Computed values

r²SCAN predicts that a neutral Cu-on-Ca antisite defect (15-fold site) in Ca3Cu8Ga3 (P-1) (28-atom supercell, referenced to the pure elements) (remark: doubtful: it includes the strain energy of another functional's geometry) has a defect formation enthalpy ΔHf of 1.53 eV.

HSE predicts that a neutral O vacancy defect (site 4 of 6) in RbMnO2 (P-1) (24-atom supercell, referenced to the pure elements) (remark: not the ground state; doubtful: the run may have ended in a false, metastable or unconverged electronic or spin state) has a defect formation enthalpy ΔHf of 4.28 eV.

HSE predicts that neutral interstitial Se in Y8C3Se4O (R-3m) (32-atom supercell, referenced to the pure elements) (remark: doubtful: it includes the strain energy of another functional's geometry) has a defect formation enthalpy ΔHf of 0.05 eV.

MS-B86bl gives neutral interstitial Al in TiAl (P3m1) (40-atom supercell, Al-rich conditions) (remark: doubtful: it includes the strain energy of another functional's geometry) a defect formation enthalpy ΔHf of 3.00 eV.

r²SCAN predicts that a neutral Sr-on-Nb antisite in Sr2CoNbO6 (Fm-3m) (40-atom cell, from the pure elements) (remark: doubtful) has a defect formation enthalpy ΔHf of 8.11 eV.

BEEF-vdW gives a neutral Ba vacancy (site 1 of 2) in LiBa3Nb2O9 (P-3m1) (45-atom cell, from the pure elements) (remark: doubtful: it includes the strain energy of another functional's geometry) a defect formation enthalpy ΔHf of 9.26 eV.

r2SCAN+rVV10 gives a neutral P-on-Al antisite defect in Na3Ca3AlP4 (P6_3mc) (44-atom supercell, referenced to the pure elements) (remark: doubtful: it includes the strain energy of another functional's geometry) a defect formation enthalpy ΔHf of 2.75 eV.

r²SCAN predicts that a neutral F interstitial in Hg3S2F2 (I213) (28-atom cell, from the pure elements) has a defect formation enthalpy ΔHf of -0.21 eV.

PET-MAD-S 1.6 (machine-learned potential) predicts that a neutral Zn-on-Hg antisite defect in ordered Hg0.5Zn0.5Te (Pna2_1) (32-atom supercell, referenced to the pure elements) has a defect formation enthalpy ΔHf of -0.68 eV.

AM05 predicts that a neutral Zn interstitial in La6PtZn5 (C2/m) (36-atom cell, from the pure elements) (remark: doubtful: it includes the strain energy of another functional's geometry) has a defect formation enthalpy ΔHf of 0.23 eV.

PBEsol+D3(BJ) predicts that a neutral Ga-on-P antisite (next to 4 Ga) in InGa2P3 (Pmn21) (24-atom cell, from the pure elements) (remark: doubtful: it includes the strain energy of another functional's geometry) has a defect formation enthalpy ΔHf of 2.26 eV.

r2SCAN+D3(BJ)+SOC gives a neutral Ce vacancy in CeO (Fm-3m) (32-atom cell, Ce-rich) (remark: doubtful: it includes the strain energy of another functional's geometry) a defect formation enthalpy ΔHf of 2.77 eV.

SevenNet-l3i5 (machine-learned potential) predicts that a neutral O interstitial in In6Ga2N5As3 (P3m1) (48-atom cell, from the pure elements) (remark: doubtful: the cells may differ in a second way, such as a distortion that only some of them made, so their differences needn't come from the stated change) has a defect formation enthalpy ΔHf of -2.81 eV.

PET-OMAD-S (machine-learned potential) gives a neutral Mo vacancy defect in Ti2TaMoSi4 (Pmm2) (32-atom supercell, referenced to the pure elements) a defect formation enthalpy ΔHf of 2.28 eV.

r2SCAN+D3(BJ) gives a neutral Pd vacancy defect (site 3 of 5) in MgSc3Pd12 (P4/mmm) (32-atom supercell, referenced to the pure elements) a defect formation enthalpy ΔHf of 1.92 eV.

r²SCAN predicts that a neutral Ga vacancy defect (site 3 of 3) in Y2AuZn3Ga4 (P-4m2) (30-atom supercell, referenced to the pure elements) has a defect formation enthalpy ΔHf of 1.12 eV.

GGA-PBEsol gives neutral interstitial P in Mo2P3 (P-6m2) (35-atom supercell, P-rich conditions) a defect formation enthalpy ΔHf of 4.25 eV.

PET-OMat-S (machine-learned potential) predicts that a neutral Zr-on-Mg antisite defect in MgZr3N (Cmcm) (30-atom supercell, referenced to the pure elements) has a defect formation enthalpy ΔHf of 0.07 eV.

BEEF-vdW gives neutral interstitial As in In6PAs2Sb3 (Cm) (24-atom supercell, referenced to the pure elements) (remark: doubtful: it includes the strain energy of another functional's geometry) a defect formation enthalpy ΔHf of 2.34 eV.

SevenNet-0 (machine-learned potential) predicts that a neutral Hf vacancy defect in HfZrAuAg (P4mm) (32-atom supercell, referenced to the pure elements) has a defect formation enthalpy ΔHf of 2.42 eV.

r2SCAN+D3(BJ)-ATM predicts that a neutral Rh vacancy (site 1 of 2) in SrRh2P2 (P3221) (30-atom cell, from the pure elements) has a defect formation enthalpy ΔHf of 2.97 eV.

PET-MAD-S 1.6 (machine-learned potential) gives a neutral In-on-Sr antisite (next to 4 Au and 12 In) in Sr2AuIn7 (P4mm) (30-atom cell, from the pure elements) a defect formation enthalpy ΔHf of 2.45 eV.

r2SCAN+SOC predicts that a neutral In vacancy defect in Pd5In (R32) (24-atom supercell, Pd-rich conditions) (remark: doubtful: it includes the strain energy of another functional's geometry) has a defect formation enthalpy ΔHf of 1.59 eV.

HSE predicts that a neutral Bi-on-Mo antisite defect (5-fold site) in CuBiMo2O8 (P1) (36-atom supercell, referenced to the pure elements) has a defect formation enthalpy ΔHf of 3.63 eV.